Computed values

manganese monosilicide (#216)
functional: r2SCAN
remark: doubtful: it includes the strain energy of another functional's geometry
E_f: 0.70 eV per atom
experimental value: MnSi (P213): formation enthalpy -60.7 kJ/mol (298 K)

HfZr2TiS8 (P-4m2)
functional: r2SCAN
remark: doubtful: it includes the strain energy of another functional's geometry
E_f: -1.44 eV per atom

Hf2RuNb2N5 (#160)
functional: r2SCAN
remark: doubtful: it includes the strain energy of another functional's geometry
E_f: -1.15 eV per atom

Sr2TiHfO6 (#87)
functional: SevenNet-l3i5+D3(BJ) (machine-learned potential)
E_f: -3.35 eV per atom

BeLu2P2S (#187)
functional: r2SCAN
E_f: -1.19 eV per atom

PtGeNi2Si4 (#10)
functional: LDA
E_f: -0.33 eV per atom

Pd4GeV (#187)
functional: PBEsol
E_f: -0.25 eV per atom

Cs2SiTe4 (P-1)
functional: PET-MAD-S 1.6 (machine-learned potential)
E_f: -0.78 eV per atom

TaNiSi (#216)
functional: PBE
E_f: -0.33 eV per atom

BaAg2Se2 (I4/mmm)
functional: WC
E_f: -0.96 eV per atom

Pb2Cd2SSe3 (#6)
functional: PET-OMat-S (machine-learned potential)
E_f: -0.51 eV per atom

Ga3In2P5 (R3m)
functional: r2SCAN+rVV10
remark: doubtful: it includes the strain energy of another functional's geometry
E_f: -0.40 eV per atom